Simulation summary

According to PET-OMat-S (machine-learned potential), titanium nitride (Ti₃N) [P6₃22] has a volume of 13.8 Å³ per atom.